Calculated properties

| Crystal | Case | Method | Remark | Result |
|---|---|---|---|---|
| low-density amorphous InGaZnO4 (5.53 g/cm³) | O atom (bonded to 1 In, 1 Ga and 2 Zn at 1.87 to 2.14 Å), no defects, quench #8 | LAK on r2SCAN geometries | such values missed their lab check; a learned potential made the glass | nuclear quadrupole coupling constant C_Q of ¹⁷O 2.92 MHz |
| Au on Pt's site beside a vacancy of Se in free-standing monolayer 1T-PtSe2 | - | rev-vdW-DF2 | depends on the cell's size; not checked against measurements | binding energy (neutral pair from neutral constituents, energy released on pairing) 0.79 eV |